Calculations on Mg-doped wurtzite BeO with Mg on 50% of cation sites (zero stress, one Be$_{24}$Mg$_{24}$O$_{48}$ special quasirandom structure (SQS), single-domain) with PBEsol (remark: not checked against measurements) yield an e$_{33}$ of 2.23 C/m2, an e$_{31}$ of -0.63 C/m2, an e$_{15}$ of -0.24 C/m2 and an e31,f of -2.01 C/m2.
With ωB97M-V//ωB97X-D3(BJ), we obtain for the gas-phase reaction CH$_{3}$OO⁺ → OCH$_{3}$⁺ (rearranged) + O (parent molecule: methylperoxyl radical) (remark: not checked against measurements; the ion is at best metastable) a ΔE$_{diss}$(0 K) of -0.33 eV.
Calculations on gaseous BBr3 (name: boron tribromide) with binary-encounter-Bethe (BEB) theory on Hartree-Fock orbitals with an ωB97M-V threshold (remark: not checked against measurements) yield a total electron ionization (EI) cross-section maximum of 12.9 Å² and a peak position of the electron-impact ionization cross section of 64 eV.
Calculations on OH⁻-mediated Ge–Si bond scission in the SiGe model cluster GeH(GeH$_{3}$)$_{2}$-SiH$_{3}$ in water (explicit solvation by 3 extra waters, 1 molar etchant, direct channel, not via an adduct) with PBE0-D3(BJ)/SMD//B3LYP-D4 (remark: this method missed its lab check; ωB97M-V's barriers for Ge and SiGe are far above those from measured etch rates) yield a largest free energy barrier at 25 °C measured from the reactants or any preceding minimum of 125.5 kJ/mol and a log10 of the reaction rate per bond in 1/s from the Eyring equation at 25 °C with 1 M etchant of -9.2.
Calculations on an isolated neutral Mg–In atom pair (lowest-lying state found, unrestricted orbitals) with scalar-relativistic Hartree-Fock (remark: unlike r2SCAN's) yield a number of excess majority-spin electrons at a distance of 2 Å of 3.
Calculations on the reaction MoH2Cp2(g) + 4 CH3OH(g) → Mo(s) + 5 C2H4(g) + 4 HCHO(g) with rev-vdW-DF2 (remark: this method missed its lab check, putting depositions too far uphill) yield an electronic energy change of the reaction, ΔE of 4.64 eV, a reaction free energy ΔG(T = 200 °C, p$_{i}$ = 1 bar for each gas) of 1.00 eV, a reaction free energy ΔG(T = 300 °C, p$_{i}$ = 1 bar for each gas) of 0.34 eV and a reaction free energy ΔG(T = 400 °C, p$_{i}$ = 1 bar for each gas) of -0.32 eV.
Calculations on the gas-phase dissociation Ru(CO)4(NMe3) → Ru(CO)3(NMe3) + CO with PBE0-D3(BJ)//ωB97X-D3(BJ) (remark: not checked against measurements) yield a bond dissociation energy at 0 K of 1.27 eV.
Calculations on an O atom (bonded to 1 In, 2 Ga and 1 Zn; 3.92 Å from the defect) at an O vacancy holding one H (charge -1; as H on metal; the missing O was bonded to 2 In and 2 Zn; nearest metals In at 1.7 Å, Zn at 1.9 Å, Zn at 2.0 Å, Zn at 2.6 Å and Zn at 3.3 Å) in amorphous oxide with a metal composition of In:Ga:Zn = 1:1:2 with LAK on r2SCAN geometries (remark: such values missed their lab check; a learned potential made the glass; it may ionize in a larger cell; metals trap two of the electrons, and in HSE06 such forms are almost never as stable as charge +1; includes a lasting rearrangement of the glass) yield a C_Q (e²qQ/h) of ¹⁷O of 2.70 MHz.
Calculations on adsorbed atomic C on the (0001) surface of Ru [P63/mmc] (unreconstructed, with the B step (close-packed, with a triangular microfacet), on the vicinal (01-19) surface with terraces 10.5 Å wide on average, between A and B steps in turn, one C per 8.1 Å of step, with C in the terrace's middle, in an fcc hollow, bonded to 3 Ru of the terrace) with PBEsol (remark: not checked against measurements; on a coarse k-mesh; may be a saddle) yield an E − E(most stable mid-terrace site) of 0.71 eV.
With r2SCAN, we obtain for a Ga atom (bonded to 4 O; 3.65 Å from the defect) at an O vacancy holding one H (charge -1; as H on metal; the missing O was bonded to 2 In, 1 Ga and 1 Zn; nearest metals In at 1.9 Å, Ga at 1.9 Å, Zn at 2.0 Å, In at 2.7 Å and Ga at 3.6 Å) in a-InGaZnO$_{4}$ (cooling rate 270 K/ps) (remark: not checked against measurements; a learned potential made the glass; it may ionize in a larger cell; metals trap two of the electrons, and in HSE06 such forms are almost never as stable as charge +1; without the cell's charged background, about 0.2 eV higher per unit of positive charge; with the core hole its sign may differ) an initial-state contribution to the Ga 1s binding energy shift from the average over Ga atoms in the defect-free film of -0.51 eV and an initial-state Ga 1s core-level binding energy shift relative to the same atom in the defect-free structure of -0.08 eV.
Calculations on Al(CH$_{3}$)$_{2}$Cl$_{2}$* → Al(CH$_{3}$)$_{2}$Cl* + Cl* on the Al-terminated Al$_{3}$Ta(110) surface with rev-vdW-DF2 (remark: an earlier saddle may be higher) yield an Al-Cl bond length in the transition state (breaking bond) of 3.94 Å, a TS imaginary mode frequency with a frozen slab (absolute value) of 29 cm-1, a net Bader charge on the adsorbate in the activated complex of -1.06 e and a ZPE correction to the forward barrier of -0.02 eV.
With HSE06-D3(BJ)//r2SCAN+rVV10, we obtain for the reaction SiH3* → SiH2* + H* (decomposition of an adsorbed fragment; the group's H moves to a surface Si atom that is three or more bonds from its site, and its Si atom bonds to a surface Si atom that is bonded to its site) at the two atoms of one dimer (Si-SiH3 and Si-H) on otherwise clean Si(001)-2×1, with one Ge atom just under the site (2.36 nm² cell) (remark: r2SCAN+rVV10 missed its lab check on barriers; a bare dimer is flat rather than buckled in some state; a spin crossing wasn't calculated; a structure isn't fully relaxed; its electronic state is in doubt) a reaction barrier of 1.07 eV.
Calculations on SiCl$_{2}$I* → SiClI* + Cl* on the Si-terminated NiSi$_{2}$(111) surface with optB88-vdW//rev-vdW-DF2 (remark: not checked against measurements) yield a ΔE$_{rxn}$ (species adsorbed separately) of 0.00 eV.
Calculations on He migration by the interstitial mechanism in C [Fd-3m] (path: the lowest for long-range travel, charge 0) with PBEsol yield a migration barrier of 2.24 eV.
With PBEsol on r2SCAN geometries, we obtain for Al diffusion by exchange with a vacancy in molybdenum monophosphide (MoP) [#187] (substituting for P, as a complex with a vacant P site) (remark: the same calculation in r2SCAN missed its lab check) an E$_{a}$ for diffusion at constant c$_{v}$ of 1.93 eV.
Calculations on the H$_{2}$O$_{2}$-induced oxidation in water of the Si–Ge linkage in a Si(GeH$_{3}$)$_{2}$(OH)–GeH$_{3}$ cluster representing SiGe (alternative path (not the lowest found) via multi-step oxidation, 3 extra explicit waters, 1 M etchant) with r2SCAN-D4/SMD//B3LYP-D4 (remark: this method missed its lab check; ωB97M-V's barriers for Ge and SiGe are far above those from measured etch rates) yield a largest free energy barrier at 25 °C measured from the reactants or any preceding minimum of 63.1 kJ/mol.
With transition-state theory on optB88-vdW//r2SCAN+rVV10, we obtain for MoO2Cl2 adsorbed on a full inhibitor layer of aniline (bound by aniline + OH* → C6H6N* + H2O; 3.9 per nm²) on amorphous Ta$_{2}$O$_{5}$ surface with an OH density of 4.7 nm⁻² (10 Pa gas pressure, 1.27 nm² cell) (remark: not checked against measurements; one patch of a glass that a learned potential made; the slab has a lower form; with estimated vibrations) a log10 of the equilibrium site occupancy (fraction of sites) by the intact molecule at 400 °C, neglecting reactions of -8.8.
With r2SCAN, we obtain for a free-standing 0.45 nm diameter [111] nanowire of RhSi [P213] (10 atoms per repeat, as Rh5Si5) (remark: partly reconstructed from the ideal cut) a mean change in bond length after relaxation, relative to the as-cut structure of -0.5 % and a max. NW cross-sectional width (nucleus to nucleus) of 3.6 Å.
With B3LYP-D4/C-PCM with 12 explicit outer waters, we obtain for [Pt(C$_{2}$H$_{3}$O$_{2}$)(H$_{2}$O)$_{3}$]+ in water (square planar, singlet, ligand bound by 1 carboxyl O; ligand, in any protonation state: acetate) a mean coordination bond length ⟨Pt–O(carboxyl)⟩ of 2.029 Å, a ⟨r(Pt–OH2)⟩ of 2.044 Å, a number of H-bonds donated to outer-shell waters of 5 and a number of HOH···solute hydrogen bonds from the outer waters of 3.
With r2SCAN, we obtain for gallium-doped 3C-SiC (F-43m) with [Ga_Si] = 7.6×10²⁰ cm⁻³ (1.56% of that sublattice) (neutral dopants in a periodic supercell, undoped r2SCAN lattice parameters, without SOC) (remark: not checked against measurements) an energy difference between the valence band edge and the Fermi level (E$_{v}$ − E$_{F}$) of 0.091 eV and an energy difference between the conduction band edge and the Fermi level (E$_{c}$ − E$_{F}$) of 1.760 eV.
Calculations on the gas-phase dissociative electron attachment e⁻ + Rh(acac) → Rh⁻ + acac (acac: acetylacetonato) with ωB97M-V//ωB97X-D3(BJ) (remark: not checked against measurements; a ground state's spin is unsure; spin-contaminated; an atom's spin-orbit lowering may be too small) yield a thermodynamic energy threshold E$_{thr}$ at 0 K of 2.46 eV.
Calculations on N on Si's site in β-Si3N4 [P63/m] (charge -2, spin 1/2, about C1 symmetry, nucleus: Si with 4 N at 1.72 to 1.78 Å, 2.6 Å from the atom with the most spin) with PBEsol on HSE06 geometries yield an atomic spin population (Voronoi partitioning) of 0.012 electrons.
Calculations on F replacing O in the TiN(001)/m-ZrO$_{2}$(010)/TiN(001) stack with 5.5 additional O per square nanometre (N = 9.2×10¹³ cm⁻², m-ZrO$_{2}$ site coordinated to 3 Zr, 4.6 Å from the electrode's outermost plane at interface 1) with HSE06 (remark: one site in one model) yield a q at E$_{F}$ of the electrode of 1 e, a Bader charge transfer from defect to electrode, in electrons gained by the electrode of 0.42, a d(F–Zr), shortest bond of the F atom of 2.17 Å and a fluorine Bader charge of -0.82 e.
Calculations on Sb diffusing interstitially in hexagonal lanthanum sesquioxide (path: the lowest for long-range travel within one plane, charge -1) with r2SCAN (remark: not checked against measurements) yield a migration barrier of 0.09 eV, a migration volume ΔV$_{m}$ = ∂E$_{m}$/∂P of 9.1 Å³, a strain derivative of the migration barrier for biaxial strain in the (001) plane (tensile positive) of 22 meV/%, a minimum strain derivative of the migration barrier over orientations, uniaxial stress along [100] (tensile strain positive) of -4 meV/% and an upper limit over orientations of the slope of hopping barrier versus tensile strain, uniaxial loading along [100] of 19 meV/%.
Calculations on B migration by the interstitial mechanism in TiAl3 [I4/mmm] (at the highest saddle for diffusion within the (001) plane, B next to 4 Al and 2 Ti) with r2SCAN yield a QTAIM atomic charge q(B) of -2.68 e and a V$_{Bader}$(B) of 18.3 Å³.
Calculations on a surface Al atom (bonded to 6 Al, and to 2 O of the adsorbate; 0.2 Å above the adsorbate-free surface's top heavy atom) beside reacted O3 (split into 3 × O (on Al)) on bare Al(111) slab (surface concentration Γ = 0.91 nm⁻²) with RPBE ΔSCF on r2SCAN+rVV10 geometries (remark: its lab check passed, but had no case like this; other products may be lower) yield a BE(Al 2p3/2) relative to the Fermi edge with single-line experimental calibration of 73.56 eV and an aluminum 2p3/2 core-electron binding energy shift (ΔCEBE) from the same level in the substrate of 0.92 eV.
With ωB97M-V/SMD//B3LYP-D4 with no outer waters, we obtain for [La(C$_{6}$H$_{4}$O$_{2}$)(H$_{2}$O)$_{7}$]+ in water (capped square antiprismatic, singlet, ligand bound by 2 phenolic O; ligand, in any protonation state: catecholate) a lowest Wiberg bond order from La to the ligand's phenolic O of 0.34, a highest Wiberg bond order from La to the ligand's phenolic O of 0.39, a WBI_min(La–OH2) of 0.18 and a highest WBI among the La–H2O bonds of 0.25.
With PBEsol, we obtain for the band of the O-H stretch of weakly hydrogen-bonded OH bonded to Hf and Si (one mode per cell) at the reacting site after the step Hf-O-H* + HfCl4 → Hf-O-HfCl3* + HCl (earlier: HfCl4 binds at O-H and loses Cl as HCl, then H2O replaces the grafted group's Cl with OH, releasing HCl (three times)) on α-cristobalite SiO2(101) with 4.9 single silanols per nm² (1.6 nm² cell) (remark: such values missed their lab check in r2SCAN+rVV10; the product may have lower forms) a ν̃_harm of 3433 cm-1.
With HSE06-D3(BJ)//r2SCAN+rVV10, we obtain for the reaction MoF6 → MoF5* + F* on OH-covered Cu$_{2}$O(100) (5.6 bridging OH per nm²), a model for native Cu oxide (A = 1.43 nm² per cell) (remark: r2SCAN+rVV10 missed its lab check on barriers; a spin crossing wasn't calculated; its electronic state is in doubt) a transition-state energy relative to the separated reactants of -0.50 eV.
Calculations on a slab model of the orthorhombic Pca21 ZrO$_{2}$ (111) surface (free-standing, 8 cation layers) (c as polar axis, positive polar surface functionalized with OH⁻ and negative one with H⁺, areal density 1 per 46 Å² each) with r2SCAN+rVV10 (remark: not checked against measurements; sensitive to the arrangement of H; the k-mesh can miss a band edge) yield a χ (bulk CBM, P⁺ surface) of 2.54 eV and an electron affinity E$_{vac}$ − E$_{C}$ (bulk E$_{C}$, surface with negative bound polarization charge) of 2.00 eV.
With HSE06-D3//r2SCAN+rVV10, we obtain for acetic acid adsorbed on fluorinated rutile SnO2(110), with 4.7 terminal F and 4.7 bridging F per nm² (molecular adsorption, coverage 0.78 nm⁻²) (remark: not checked against measurements; depends on the slab's thickness) an E$_{ads}$ (negative for stable adsorption) of -0.83 eV.
Calculations on the aqueous cleavage of the Ta-O bond of TaO(OH)2-OTaO(OH)2 (a cluster model of Ta2O5) by HO2⁻ (keeping its O-O bond) (3 further explicit waters, etchant at 1 mol/L, a path on which the metal first binds the new group) with PBE0-D3(BJ)/SMD//B3LYP-D4 (remark: this method missed its lab check; the change with temperature is unreliable; rough, as its top isn't a saddle; the metal has fewer neighbors than in many solids, so may react far more easily than its film; the metal may hold too few waters; ωB97M-V's barriers on metals are below measured ones; forms with a further bridge, which can be much lower, were left out) yield a log10 of the reaction rate per bond in 1/s from the Eyring equation at 80 °C with 1 M etchant of 3.5.